| Compound | Space group | Theory | Computed band gap [eV] |
|---|---|---|---|
| TaMo2CN2 | Cm | HSE06 | 0.00 |